Simulation summary

1. low-density a-InGaZnO4 model with ρ = 5.53 g·cm⁻³, In atom (bonded to 5 O and 1 H; to 6 O without the defect; 1.96 Å from the defect) at an O vacancy holding one H (charge +1; as H on metal; the missing O was bonded to 2 In and 1 Zn; nearest metals In at 2.1 Å, In at 2.1 Å, Zn at 2.7 Å, Zn at 3.6 Å and Zn at 3.6 Å): r2SCAN meta-GGA (remark: not checked against measurements; a learned potential made the glass; without the cell's charged background, about 0.2 eV higher per unit of positive charge; with the core hole its sign may differ) In 1s binding energy shift in the initial-state approximation, relative to the In mean in the pristine film 0.45 eV, In 1s binding energy shift in the initial-state approximation, relative to the same atom without the defect 0.65 eV
2. diamond cubic Si [Fd-3m], interstitial Os, charge +1, spin 1/2, about D2d symmetry, nucleus: Si with 4 Si at 2.36 to 2.40 Å and 1 Os at 2.71 Å, 2.71 Å from the atom with the most spin, mean of 4 alike: r2SCAN on HSE06 geometries (remark: sensitive to the k-mesh) Voronoi atomic spin population ρ 0.000 electrons
3. the reaction CH3C(C)CH3* → CH3C(C)CH2* + H* on Mo(110): RPBE//rev-vdW-DF2 (remark: not checked against measurements) ΔEr (each adsorbed species calculated separately) -0.48 eV
4. methyl-terminated amorphous SiO2 with residual OH (2.8 Si-CH3 and 1.4 OH per nm²), a model of SiOCH, reaction [C2H3O2]* + Ru(dmpd)2 → dmpd* + [C2H3O2]Ru(dmpd) (Ru(dmpd)2 = bis(2,4-dimethylpentadienyl)ruthenium) at a full inhibitor layer of acetic acid (bound by AcOH + OH* → C2H3O2* + H2O; 0.7 per nm²), 1.45 nm² cell, gas at 10 Pa: transition-state theory on ωB97M-V//r2SCAN+rVV10 (remark: not checked against measurements; a higher saddle may lie on the way; a spectator ligand has slipped on or left its metal; from a constrained structure, not a true saddle; one patch of a glass that a learned potential made; the slab may have a lower form; with estimated vibrations) decadic logarithm of the rate coefficient in s⁻¹ for reaction out of the adsorbed state at 250 °C -22.8
5. amorphous Ga-Zn oxide (Ga:Zn = 2:1), Ga atom (bonded to 5 O; to 4 O without the defect; 3.84 Å from the defect) at interstitial H (charge -1; as H on metal; nearest metals Ga at 1.6 Å, Ga at 1.9 Å, Ga at 2.6 Å, Zn at 2.7 Å and Zn at 3.2 Å): r2SCAN meta-GGA (remark: not checked against measurements; a learned potential made the glass; usually not the lowest form at this charge; without the cell's charged background, about 0.2 eV higher per unit of positive charge; with the core hole its sign may differ) Ga 1s binding energy shift in the initial-state approximation, relative to the Ga mean in the pristine film -0.04 eV, Ga 1s binding energy shift in the initial-state approximation, relative to the same atom without the defect -0.34 eV
6. Ru [P63/mmc, hexagonal], cleavage along a (0001) plane decorated with H interstitials, 3.95 H per nm² or 1 per 4 primitive cells of the plane, neutral cell, cut between atomic planes 2.13 Å apart, with H in the crystal before cleaving: r2SCAN meta-GGA Bader charge on H -0.22 e, d_min(H-Ru) 1.935 Å, elongation along the sheet normal -0.02 Å
7. β-Ga2O3 [C2/m], Cr on Ga's site, charge +1, spin 1, on the Ga site with 6 O at a mean 2.00 Å, about Cs symmetry, nucleus: O with 2 Ga at 1.86 to 2.01 Å and 1 Cr at 1.88 Å, 1.88 Å from the atom with the most spin, mean of 2 alike: HSE06 hybrid DFT atomic p spin population ρp (PAW sphere) -0.009 electrons
8. 4H-SiC(0001), with one H on each top Si atom, after adsorbing 6.1 HCl per nm², 0.98 nm² cell: r2SCAN+rVV10 (remark: a rebuilt layer, which a real surface needn't reach; on the hexagonally stacked one of this polytype's two terraces) avg. Bader partial charge, added H on 1 C 0.03 e, average H–C bond length of added H bonded to 1 C 1.093 Å
9. amorphous HfO2 with 6.7 OH per nm², then modified (OH replaced by F: 0.8 per nm²), recoil ejection of HfF from the surface, kick along the outward normal to the group HfF as a whole, which has 6 Hf-O bonds to the surface and whose Hf lies 1.67 Å below the highest atom, 1.19 nm² cell at 0 K, one trajectory after a recoil of 15.4 eV: r2SCAN molecular dynamics (remark: may be off, as the trajectory didn't conserve energy well; the fragment may still share charge with the slab where its flight was stopped; a learned potential made the glass) ΔE_pot(t = 137.63 fs) 8.11 eV, ΔE_pot(t = 170.62 fs) 9.27 eV, ΔE_pot(t = 200.13 fs) 9.74 eV, ΔE_pot(t = 228.26 fs) 9.79 eV, ΔE_pot(t = 258.12 fs) 10.63 eV
10. Pt(110)-(1×2), with missing rows: r2SCAN+rVV10 (remark: the slab's magnetism may be an artefact) workfunction 5.5 eV
11. gas-phase dissociative ionization e⁻ + CuCl(vtms) → CuCl⁺ + SiMe3(vinyl) + 2 e⁻, vtms: vinyltrimethylsilane: r2SCAN-D4//ωB97X-D3(BJ) (remark: not checked against measurements) 0 K thermochemical limit for the reaction 12.05 eV
12. Si-site Cl at the (113) twin boundary in the C54 phase of TiSi2, one solute atom per 0.72 nm², with a the shortest axis and c the longest: GGA-PBEsol (remark: not checked against measurements) ΔE_seg for the lowest-energy segregation site, bulk TiSi2 substitutional reference (negative = attractive) -0.75 eV
13. zinc-blende AlSb, F_{Sb}, with the pure elements as reservoirs: HSE06 hybrid DFT (remark: not checked against measurements) formation energy for EF in the middle of the band gap -1.28 eV, lowest-formation-energy charge state at midgap 0.00 e, energy of formation for net charge +2 with the electron chemical potential at the VBM -2.08 eV, energy of formation for net charge 0 with the electron chemical potential at the VBM -1.28 eV, energy of formation for net charge -2 with the electron chemical potential at the VBM 0.87 eV
14. rutile TiO2 [P42/mnm], interstitial Li, with the pure elements as reservoirs: r2SCAN with HSE06 band edges (remark: a lower state may be missing; not checked against measurements) formation energy for EF in the middle of the band gap -2.61 eV, lowest-formation-energy charge state at midgap 1 e
15. Si3N4(10-10) (β phase, NH2 coverage: 4.5 nm⁻², NH coverage: 4.5 nm⁻²), recoil ejection of Si(NH2) from the surface, kick along the outward normal to the group Si(NH2) as a whole, which has 3 Si-N bonds to the surface and whose Si lies 2.23 Å below the highest atom, 1.32 nm² cell at 0 K: r2SCAN meta-GGA (remark: not checked against measurements) energy cost of removing a neutral Si(NH2) group with both fragment and surface held rigid 12.62 eV
16. Pd5ZnP [P4/mmm, tetragonal]: r2SCAN+SOC (remark: not checked against measurements) square of the intraband plasma energy along the a axis 19.2 eV², cc component of the squared intraband plasma frequency, (ħω_p,cc)² 25.1 eV²